Computed values

the calcium nickel boride CaNi3B (space group P4mm) was studied in optPBE-vdW, where its lowest optical phonon at the zone centre (negative if imaginary) equals 160.9 cm⁻¹.
the tin aluminum tantalum oxide Sn2AlTaO6 (space group R-3) was studied in hybrid DFT (HSE06), where its lowest optical phonon at the zone centre (negative if imaginary) equals -132.4 cm⁻¹.
MgAcGeBr (space group R-3m) (under 0.5 GPa) was studied in rVV10, where its lowest optical phonon at the zone centre (negative if imaginary) equals 36.03 cm⁻¹.
ordered BiSe0.5S0.5 (space group R3m) was studied in hybrid DFT (HSE06), where its lowest optical phonon at the zone centre (negative if imaginary) equals -40.24 cm⁻¹.
Within GFN1-xTB (tight binding), Al5P4Sb (space group Imm2) is found to have a lowest optical phonon at the zone centre (negative if imaginary) of 39.83 cm⁻¹.
Within DFT (PBEsol), Pb2Cd2S3Te (space group Cm) (under uniaxial strain of +0.8% in the [010] direction) (remark: doubtful: this method may have relaxed the cell to another structure than the given one) is found to have a lowest optical phonon at the zone centre (negative if imaginary) of 42.79 cm⁻¹.
intermetallic Sr2Ag3In (space group Cm) was studied in DFT (PBEsol), where its lowest optical phonon at the zone centre (negative if imaginary) equals 62.24 cm⁻¹.
Within SevenNet-l3i5 (machine-learned potential), NaScCdH6 (space group P-6) is found to have a lowest optical phonon at the zone centre (negative if imaginary) of 39.84 cm⁻¹.
Within HISS, the scandium indium gallium nitride ScIn3GaN5 (space group R3m) is found to have a lowest optical phonon at the zone centre (negative if imaginary) of 56.26 cm⁻¹.
Within hybrid DFT (HSE06), the yttrium gallium hydride YGaH6 (space group R-3m) is found to have a lowest optical phonon at the zone centre (negative if imaginary) of -517.9 cm⁻¹.
orthorhombic perovskite YInO3 ((010) biaxial strain, ε∥ = +1.6%, ε⊥ = 0) was studied in DFT (PBEsol), where its lowest optical phonon at the zone centre (negative if imaginary) equals -37.20 cm⁻¹, its mean electronic relative permittivity equals 4.739 and its long-wavelength refractive index (mean over directions) equals 2.177.
Within HISS, the calcium tin oxide Ca2SnO4 (space group Pbam) (-1.5% (001) biaxial strain) is found to have a lowest optical phonon at the zone centre (negative if imaginary) of 113.2 cm⁻¹.
ZrSn3SSe7 (space group P3m1) was studied in PET-OMat-S+D3(BJ) (machine-learned potential), where its lowest optical phonon at the zone centre (negative if imaginary) equals 16.99 cm⁻¹.
BiSe2S3F (space group P1) was studied in PET-MAD-S 1.6+D3(BJ) (machine-learned potential), where its lowest optical phonon at the zone centre (negative if imaginary) equals 34.93 cm⁻¹.
Within DFT (PBEsol), BaMgO2 (space group P4/nmm) is found to have a lowest optical phonon at the zone centre (negative if imaginary) of 81.70 cm⁻¹, a mean electronic relative permittivity of 4.026, a long-wavelength refractive index (mean over directions) of 2.006 and a birefringence (extraordinary less ordinary index) of 0.069.
Ca2PdIn (space group P4/mmm) was studied in PET-OMat-S (machine-learned potential) (remark: doubtful: it relaxed to a cell whose proportions differ from the given one's by over 8%), where its lowest optical phonon at the zone centre (negative if imaginary) equals 50.84 cm⁻¹.
BiSb3SeTe5 (space group Cm) was studied in rVV10, where its lowest optical phonon at the zone centre (negative if imaginary) equals 33.63 cm⁻¹.
Within PET-MAD-S 1.6 (machine-learned potential), BeCdSi2P4 (space group I-4) is found to have a lowest optical phonon at the zone centre (negative if imaginary) of 106.2 cm⁻¹, a mean lattice thermal conductivity at 300 K of 19.34 W/(m K), a lattice thermal conductivity across the c axis at 300 K of 20.41 W/(m K), a lattice thermal conductivity along the c axis at 300 K of 17.19 W/(m K) and a mean lattice thermal conductivity at 300 K with a single isotope of each element of 20.17 W/(m K).
intermetallic MgNb2Ni3 (space group P4/mmm) (-1.6% (001) biaxial strain) was studied in HSEsol, where its lowest optical phonon at the zone centre (negative if imaginary) equals 99.64 cm⁻¹.
Within SevenNet-l3i5 (machine-learned potential), Y2La2ON3 (space group Pm) is found to have a lowest optical phonon at the zone centre (negative if imaginary) of 77.69 cm⁻¹.
Within DFT-LDA, Y3PS2 (space group Immm) is found to have a lowest optical phonon at the zone centre (negative if imaginary) of 119.6 cm⁻¹.
Sr2In2O2Te3 (space group C2/m) was studied in SevenNet-l3i5 (machine-learned potential), where its lowest optical phonon at the zone centre (negative if imaginary) equals 17.67 cm⁻¹.
Within PET-OMat-S (machine-learned potential), TiTa4Mo (space group C2/m) (+1.5% uniaxial strain along [100], other dimensions held) is found to have a lowest optical phonon at the zone centre (negative if imaginary) of 94.51 cm⁻¹.
Within PET-OMAD-S (machine-learned potential), the magnesium mercury zinc telluride Mg2HgZn2Te5 (space group R3m) is found to have a lowest optical phonon at the zone centre (negative if imaginary) of 15.55 cm⁻¹.